First-principles data

Crystal, System, Method, Remark, Theoretical band gap (counting any defect levels) [eV]
"calcium and zirconium co-doped GaN, rocksalt phase, at 4.17% and 4.17% of the cation sites, respectively", "stress-free, one quasi-random Ga44Ca2Zr2N48 cell", HSE06 on r2SCAN+rVV10 geometries, this method missed its lab check, 1.92
"wurtzite AlN with Mg on 12.5% of the cation sites and Zr on 12.5% of the cation sites, with the dopants filling whole columns along c", "stress-free, Al36Mg6Zr6N48 cell", HSE06, this method missed its lab check, 4.46